Simulation summary

Compound; Case; Method; Remark; Result
reaction Rh(C2H4)2Cp(g) + 3/2 SiH2Cl2(g) → RhSi(s) + CpH(g) + 1/2 SiCl2(g) + 2 C2H4(g) + 2 HCl(g); -; ωB97M(2) with measured sublimation enthalpies and rev-vdW-DF2's formation energy of the solid; the same calculation in ωB97M-V missed its lab check; reaction enthalpy at 298 K 1.00 eV
chlorinated α-Al2O3(0001), with 5.1 terminal Cl and 5.1 bridging OH per nm²; etch step *AlCl + *OH + HF(g) + HF(g) → *AlCl-F + HF(g) + H2O(g) (HF turning OH into H2O, with a second HF as the proton's relay), 1.37 nm² cell; r²SCAN+rVV10; -; length of the newly formed Al–F bond in the product 1.81 Å
amorphous In-Ga oxide (In:Ga = 1:5); "O atom (neighbours Ga at 1.89 Å (which has 3 O), Ga at 2.03 Å (5 O), In at 2.29 Å (6 O); 2.49 Å from the defect) at an O vacancy (charge +1; the missing O was bonded to 3 Ga; nearest metals Ga at 1.6 Å, Ga at 1.8 Å, Ga at 2.1 Å, Ga at 3.2 Å and Ga at 3.9 Å)"; DFT (r2SCAN); "a learned potential made the glass; this form is never the stable one in HSE06"; "s contribution to the local spin moment in the PAW sphere 0.006 electrons; p-projected spin density integrated over the atomic PAW sphere 0.074 electrons"
surface reaction CH2N_ads → HCN_ads + H_ads on single-crystal Ir(111); -; harmonic transition-state theory on RPBE//rev-vdW-DF2; the saddle is mainly another motion than the bond's breaking; "200 °C forward rate constant, log10(k/s⁻¹) 3.2; 300 °C forward rate constant, log10(k/s⁻¹) 4.9; 400 °C forward rate constant, log10(k/s⁻¹) 6.1; log10 of the reverse rate constant in s⁻¹ at 300 °C, per site at unit coverages 5.6"
pair of neutral K and Fe atoms in vacuum; lowest-lying state found, measured from the free-atom dissociation limit; scalar-relativistic MP2; not checked against measurements; "interaction energy ΔE_int at 1.1 Å 40.89 eV; interaction energy ΔE_int at 1.6 Å 4.959 eV; interaction energy ΔE_int at 1.8 Å 2.328 eV; interaction energy ΔE_int at 2 Å 1.110 eV; interaction energy ΔE_int at 2.2 Å 0.310 eV; interaction energy ΔE_int at 2.4 Å -0.165 eV"
single molybdenum adatom on W(110) whose surface layer is a quarter Ru; -; r²SCAN+rVV10; the added element's arrangement is assumed; "d_TS(ad–W), shortest, lowest-barrier hop 2.33 Å; h_TS of the easiest hop (zero at the clean surface's outermost atom) 1.85 Å; Bader charge at the transition state of the lowest-barrier hop 0.01 e; size of the adatom's Hirshfeld spin moment at the activated state of the easiest hop 0.00 μB"
atomic F adsorbed on Si-terminated tetragonal MoSi2(112) precovered with 14.5 F per nm²; 1.24 nm² cell; rev-vdW-DF2; "this method missed its lab check on clean surfaces; the surface itself rearranges; the layer has a lower arrangement that the search missed; may include a further rebuilding of the surface"; "ΔE_ads (negative for stable adsorption) -4.92 eV; coverage-induced change in adsorption energy from the clean surface (positive if weaker) 0.69 eV"
transition state of the gas-phase abstraction Ir(EtCp)(cod) + OH → Ir(cyclo[C(CH2CH2)CHCHCHCH])(cod) + H2O; "doublet path; cod: 1,5-cyclooctadiene"; ωB97X-D3(BJ); -; "bond-breaking C···H distance 1.23 Å; breaking-bond C-H MBO 0.67; length of the forming O–H bond 1.30 Å; BO_Mayer(O–H) of the forming bond 0.41"